With B1WC, we obtain for tetragonal Cs₂MgSnSe₄ (space group I4̄2m) a theoretical Eg^dir of 2.907 eV.